Formula; Space group; Case; Functional; Remark; γ_surf [J/m²]
Na₃IrAu₂Sn₃(21-30) slab; No. 189; -; r2SCAN meta-GGA; -; 0.7
LiRhAl₂(010) slab; No. 63; -; r2SCAN meta-GGA; -; 1.2
Zr₂Rh₂N(01-11) slab; No. 164; -; r2SCAN meta-GGA; -; 1.3
Zr₂Se₃S₃(001) slab; No. 6; -; r2SCAN meta-GGA; -; 0.0
Ni₄GeP(110) slab; No. 62; NM calculation; r2SCAN meta-GGA; -; 1.4
HfNbO₃N(101) slab; No. 4; -; r2SCAN meta-GGA; -; 1.6
Os₂GeSi(11-1) slab; No. 4; -; r2SCAN meta-GGA; may be polar; 2.2
BaIr2O6; P63/mcm; (11-24) surface; r2SCAN meta-GGA; -; 0.9
Zr19Te21; P31m; (0001) surface; r2SCAN meta-GGA; -; 0.8
Hf₃Pt₂CuInSn₂(11-20) slab; No. 156; -; r2SCAN meta-GGA; -; 1.9
Na3AgMo2O8; R-3m; (01-12) surface, another cut; r2SCAN meta-GGA; may be polar; 1.1
NaSnP(0001) slab; No. 166; -; r2SCAN+rVV10; -; 0.5
Ca₄ScGaAl₂O₁₀(411) slab; No. 14; -; r2SCAN meta-GGA; -; 1.4
Cd₄SeS₃(100) slab; No. 31; -; r2SCAN+rVV10; -; 0.5
LaOs₂B₂(131) slab; No. 70; -; r2SCAN meta-GGA; -; 2.0
LaAl₃C₃(0001) slab; No. 194; -; r2SCAN meta-GGA; -; 1.4